Computed values

InHf3Zr2N4 [Cm] by DFT-PBEsol => enthalpy of formation -1.0 eV per atom
Mn2AgAl3 [P4/mmm] by MS-B86bl (remark: doubtful: it includes the strain energy of another functional's geometry) => enthalpy of formation -0.3 eV per atom
Zn3Se2Te [P6_3mc] by PET-OMat-S (machine-learned potential) => enthalpy of formation -0.6 eV per atom
La2SnI2 [P-3m1], sheet, 1 layer by LAK (remark: doubtful: it includes the strain energy of another functional's geometry) => enthalpy of formation -1.5 eV per atom
Li2BrI [I-42d] by DFT (LDA) (remark: doubtful: it includes the strain energy of another functional's geometry) => enthalpy of formation -1.6 eV per atom
Ti4SiC2As [P-6m2] by DFT-PBEsol => enthalpy of formation -0.9 eV per atom
MoVPtWSe8 [P2] by DFT (LDA) (remark: doubtful: it includes the strain energy of another functional's geometry) => enthalpy of formation -0.4 eV per atom
NaGeSb [P6_3mc] by PET-OMat-S (machine-learned potential) => enthalpy of formation -0.2 eV per atom
CuNiCo6Al4 [I4/mmm] by hybrid DFT (HSE06) (remark: doubtful: the cell isn't fully relaxed) => enthalpy of formation -0.3 eV per atom
ScRh2Pt [P4/mmm] by LDA+SOC (remark: doubtful: it includes the strain energy of another functional's geometry) => enthalpy of formation -0.8 eV per atom
Pd5Ni4 [Immm] by PET-OMat-S (machine-learned potential) => enthalpy of formation 0.0 eV per atom
Cd5HgS2Se4 [P3] by SevenNet-0 (machine-learned potential) => enthalpy of formation -0.6 eV per atom
ThAsS [P4/nmm] by DFT (r2SCAN) => enthalpy of formation -1.8 eV per atom
YMoN3 [P21/m] by hybrid DFT (HSE06) => enthalpy of formation -0.9 eV per atom
Mn6FeCo5 [Immm] by vdW-DF-C09 (remark: doubtful: it includes the strain energy of another functional's geometry) => enthalpy of formation 0.1 eV per atom
Bi6Se4S2Te3 [Cm] by GAM (remark: doubtful: it includes the strain energy of another functional's geometry) => enthalpy of formation -0.2 eV per atom
NbW2MoS8 [Pm], sheet, 1L by DFT (r2SCAN) (remark: doubtful: it includes the strain energy of another functional's geometry) => enthalpy of formation -1.0 eV per atom
Sn3GeO4 [P1] by SevenNet-0 (machine-learned potential) (remark: doubtful: it includes the strain energy of another functional's geometry) => enthalpy of formation -1.3 eV per atom
MgSc5Cu4Ni2 [Cm] by hybrid DFT (HSE06) => enthalpy of formation -0.3 eV per atom
Mg3RhCu2 [P4/mmm] by rev-vdW-DF2 (remark: doubtful: it includes the strain energy of another functional's geometry) => enthalpy of formation -0.2 eV per atom
BaSiS3 [C2/m] by DFT-PBEsol => enthalpy of formation -1.4 eV per atom
FeNi3P2 [C2/c] by hybrid DFT (HSE06) (remark: doubtful: it includes the strain energy of another functional's geometry) => enthalpy of formation -0.3 eV per atom
Ta2O5 [C2/m] by WC (remark: doubtful: it includes the strain energy of another functional's geometry) => enthalpy of formation -2.7 eV per atom [experiment: Ta2O5 (phase not stated): formation enthalpy -2090 kJ/mol (298 K)]
Ag2ClF2 [Fddd] by DFT (LDA) (remark: doubtful: it includes the strain energy of another functional's geometry) => enthalpy of formation -1.0 eV per atom
Mo3VSe7Te [Cm] by rVV10 => enthalpy of formation -0.5 eV per atom
SrMg2Ir2 [I4/mmm] by PET-OMAD-S (machine-learned potential) => enthalpy of formation -0.1 eV per atom
Nb3MoCo3 [P6mm] by hybrid DFT (HSE06) => enthalpy of formation 0.2 eV per atom
ScCo2Ga3 [Cmcm] by SCAN+rVV10 (remark: doubtful: the cell isn't fully relaxed) => enthalpy of formation -0.4 eV per atom
Ti3TaCo4Si4 [Pmm2] by PET-OMat-S (machine-learned potential) => enthalpy of formation -0.5 eV per atom
BaOsF6 [R-3] by hybrid DFT (HSE06) (remark: doubtful: it includes the strain energy of another functional's geometry) => enthalpy of formation -2.7 eV per atom
Ca2Al2SiGeO8F2 [C2] by hybrid DFT (HSE06) => enthalpy of formation -3.0 eV per atom
Ba3Cu2O5 [Immm] by DFT-PBEsol => enthalpy of formation -1.9 eV per atom